First-principles data

According to RPBE ΔSCF on r²SCAN+rVV10 geometries, a C atom (bonded to H and 2 C, and to Ru of the surface) of intact adsorbed hexafluoroacetylacetone (enol) on uncovered (0001) face of ruthenium (areal coverage of 0.99 per square nanometer) (remark: not checked against measurements) has a core-level C 1s binding-energy shift (relative to C bonded to H and 2 C in gaseous Hhfac, after adding the adsorbate-free surface's work function) of -2.35 eV.
According to r²SCAN ΔSCF on r²SCAN+rVV10 geometries, a C atom (in C9H17HfN2O3; bonded to H, O and 2 C; one of 2 alike) of the adsorbed product of the step O-Hf(C5H5)(NMe2)2* + O3 → O-Hf(NMe2)2(C5H5O3)* (earlier: HfCp(NMe2)3 binds at O-H and loses NMe2 as HNMe2) on hydroxylated m-HfO2(-111) with terminal and bridging OH coverages of 2.3 and 2.3 nm⁻² (areal coverage of 0.76 per square nanometer) (remark: not checked against measurements; the product may have lower forms) has a core-level C 1s binding-energy shift (relative to C bonded to H, 2 C and Hf in gaseous HfCp(NMe2)3) of 1.52 eV, an initial-state part of the C 1s shift (relative to C bonded to H, 2 C and Hf in gaseous HfCp(NMe2)3) of 1.99 eV and a final-state (screening) part of the C 1s shift (relative to C bonded to H, 2 C and Hf in gaseous HfCp(NMe2)3) of -0.47 eV.
At the r²SCAN ΔSCF on r²SCAN+rVV10 geometries level, a C atom (in C3H7ClSi; bonded to 3 H and C) of reacted Si(nPr)Cl3 (split into C3H7ClSi (on Co) and 2 × Cl (on Co)) on uncovered (0001) face of cobalt (areal coverage of 1.19 per square nanometer) (remark: not checked against measurements; other products may be lower; the hole is probably overscreened in this small cell; a charge-transfer final state, so the main line may lie higher) shows a core-level C 1s binding-energy shift (relative to C bonded to 3 H and C in gaseous Si(nPr)Cl3, after adding the adsorbate-free surface's work function) of -0.49 eV and a final-state (screening) part of the C 1s shift (relative to C bonded to 3 H and C in gaseous Si(nPr)Cl3, after adding the adsorbate-free surface's work function) of -0.80 eV.
According to PBEsol ΔSCF on r²SCAN+rVV10 geometries, a C atom (in C12H15Hf; bonded to H, 2 C and Hf; one of 8 alike) of the adsorbed product of the step O-Hf(MeCp)2(OMe)* → O-HfH(MeCp)2* + H2C=O (earlier: Hf(MeCp)2Me(OMe) binds at O-H and loses Me as CH4) on α-cristobalite SiO2(101) surface with 4.9 single silanol groups per nm² (areal coverage of 0.61 per square nanometer) (remark: not checked against measurements; the product may have lower forms) has a core-level C 1s binding-energy shift (relative to C bonded to H, 2 C and Hf in gaseous Hf(MeCp)2Me(OMe), 1.42, 1.42 and 2.50 Å from its heavy neighbours) of 0.40 eV.
According to HSE06 ΔSCF on r²SCAN+rVV10 geometries, a C atom (in CF; bonded to F, and to N and Al of the surface) of reacted CF2 (split into CF (on Al and N) and F (on Al)) on clean AlN(10-10) (areal coverage of 1.08 per square nanometer) (remark: not checked against measurements; other products may be lower; less sure, as electrons probably drifted into a level that the hole pulls down) has a core-level C 1s binding-energy shift (relative to C bonded to 2 F in gaseous CF2) of -6.38 eV.
At the RPBE ΔSCF on r²SCAN+rVV10 geometries level, a C atom (bonded to H, C and N; one of 2 alike) of intact adsorbed 1,3-dimethylimidazol-2-ylidene on bare Cu(111) (coverage 1.14 per nm²) (remark: not checked against measurements; the hole is probably overscreened in this small cell; a charge-transfer final state, so the main line may lie higher) shows a core-level C 1s binding-energy shift (relative to C bonded to H, C and N in gaseous IMe, after adding the adsorbate-free surface's work function) of -0.09 eV.
At the r²SCAN ΔSCF on r²SCAN+rVV10 geometries level, a C atom (bonded to 3 H and N; one of 8 alike) of intact adsorbed Hf(NMe2)4 on uncovered (110) face of tungsten (areal coverage of 0.88 per square nanometer) (remark: not checked against measurements; at best metastable, as a reacted form is lower; the hole is probably overscreened in this small cell; a charge-transfer final state, so the main line may lie higher) shows a core-level C 1s binding-energy shift (relative to C bonded to 3 H and N in gaseous Hf(NMe2)4, after adding the adsorbate-free surface's work function) of 0.42 eV and a final-state (screening) part of the C 1s shift (relative to C bonded to 3 H and N in gaseous Hf(NMe2)4, after adding the adsorbate-free surface's work function) of -1.45 eV.
According to HSE06 ΔSCF on r²SCAN geometries, the carbon-oxygen pair (C(i)–O(i)) in 4H-silicon carbide [#186] (4H polytype, charge 0, on the C site with 4 Si at 1.88 to 1.90 Å, atom: C with 2 C at 1.52 to 1.53 Å and 2 Si at 1.72 to 2.01 Å, part of the defect) (remark: such values missed their lab check) has a core-level C 1s binding-energy shift (relative to the mean over C's sites in the perfect crystal) of -0.45 eV.
According to PBEsol ΔSCF on r²SCAN+rVV10 geometries, a C atom (bonded to 3 H and C) of intact adsorbed BuOH on Mo(110)-(2×1) with 0.5 ML of O in threefold hollow sites (areal coverage of 0.89 per square nanometer) (remark: not checked against measurements; the hole is probably overscreened in this small cell) has a core-level C 1s binding-energy shift (relative to C bonded to 3 H and C in gaseous BuOH, after adding the adsorbate-free surface's work function) of -0.25 eV.
According to r²SCAN ΔSCF on r²SCAN+rVV10 geometries, a C atom (in C4CoO4; bonded to O and Co, and to Co and Si of the surface) of reacted Co2(CO)8 (split into 2 × C4CoO4 (on Co and Si)) on CoSi2(111) (bare, Si-Co-Si termination) (areal coverage of 0.91 per square nanometer) (remark: not checked against measurements; other products may be lower) has a core-level C 1s binding-energy shift (relative to C bonded to O and Co in gaseous Co2(CO)8, after adding the adsorbate-free surface's work function) of -2.73 eV, an initial-state part of the C 1s shift (relative to C bonded to O and Co in gaseous Co2(CO)8, after adding the adsorbate-free surface's work function) of 0.34 eV and a final-state (screening) part of the C 1s shift (relative to C bonded to O and Co in gaseous Co2(CO)8, after adding the adsorbate-free surface's work function) of -3.07 eV.
According to PBEsol ΔSCF on r²SCAN+rVV10 geometries, a C atom (bonded to 3 H and N, and to Ru of the surface; one of 2 alike) of intact adsorbed Sn(NMe2)4 on clean RuAl(110) (areal coverage of 1.00 per square nanometer) (remark: not checked against measurements; partly dissociated, with a bond stretched by over 18%; at best metastable, as a reacted form is lower) has a core-level C 1s binding-energy shift (relative to C bonded to 3 H and N in gaseous Sn(NMe2)4, after adding the adsorbate-free surface's work function) of -0.91 eV.
At the r²SCAN ΔSCF on r²SCAN+rVV10 geometries level, a C atom (bonded to 3 H and N; one of 8 alike) of intact adsorbed Ti(NMe2)4 on Si(100)-p(2×2) (clean, buckled dimers) (areal coverage of 0.85 per square nanometer) (remark: not checked against measurements; partly dissociated, with a bond stretched by over 18%) shows a core-level C 1s binding-energy shift (relative to C bonded to 3 H and N in gaseous Ti(NMe2)4) of -0.08 eV, an initial-state part of the C 1s shift (relative to C bonded to 3 H and N in gaseous Ti(NMe2)4) of 1.67 eV and a final-state (screening) part of the C 1s shift (relative to C bonded to 3 H and N in gaseous Ti(NMe2)4) of -1.75 eV.
At the HSE06 ΔSCF on r²SCAN geometries level, the germanium-oxygen pair (Ge(C)–O(C)) in diamond (carbon) (charge 0, atom: C with 3 C at 1.48 to 1.57 Å and 1 Ge at 2.27 Å, 2.2 Å from the defect) (remark: such values missed their lab check) shows a core-level C 1s binding-energy shift (relative to the perfect crystal) of -2.62 eV.
At the HSE06 ΔSCF on r²SCAN+rVV10 geometries level, a C atom (bonded to 2 H and 2 C; C-C 1.48 to 1.52 Å) of intact adsorbed butanal on amorphous Al2O3 with 7.2 OH per nm² (coverage 0.90 per nm²) (remark: not checked against measurements; one small patch, and a learned potential made the glass; the surface is metastable, as it has a lower form; less sure, as electrons probably drifted into a level that the hole pulls down) shows a core-level C 1s binding-energy shift (relative to C bonded to 2 H and 2 C in gaseous butanal, 1.50 and 1.52 Å from its heavy neighbours) of 0.24 eV.
According to r²SCAN ΔSCF on r²SCAN+rVV10 geometries, a C atom (bonded to 3 H and C; 1.8 Å above the adsorbate-free surface's top heavy atom) of intact adsorbed C2H6 on Ir(111), with a quarter layer of O in fcc hollows (2×2) (coverage 0.98 per nm²) (remark: not checked against measurements) has a core-level C 1s binding-energy shift (relative to C bonded to 3 H and C in gaseous C2H6, after adding the adsorbate-free surface's work function) of -1.54 eV, an initial-state part of the C 1s shift (relative to C bonded to 3 H and C in gaseous C2H6, after adding the adsorbate-free surface's work function) of 1.44 eV and a final-state (screening) part of the C 1s shift (relative to C bonded to 3 H and C in gaseous C2H6, after adding the adsorbate-free surface's work function) of -2.98 eV.
At the RPBE ΔSCF on r²SCAN+rVV10 geometries level, a C atom (bonded to 2 C and O) of intact adsorbed hexafluoroacetylacetone (enol) on TiN(111), with a full layer of O in the places of the next N, and H on one O in three (coverage 1.08 per nm²) (remark: not checked against measurements; an idealized termination; a bond of the surface opens) shows a core-level C 1s binding-energy shift (relative to C bonded to O and 2 C in gaseous Hhfac, 1.31, 1.36 and 1.52 Å from its heavy neighbours, after adding the adsorbate-free surface's work function) of -4.70 eV.